{"formula": "amorphous InGaZnO4 (cooled at 3 K/ps)", "case": "Zn atom (bonded to 5 O at 1.95 to 2.28 Å), defect-free, quenched sample 8", "xc": "LAK on r²SCAN geometries", "remark": "such values missed their lab check; a learned potential made the glass; the sign means little, as η is near 1", "⁶⁷Zn C_Q [MHz]": -14.4}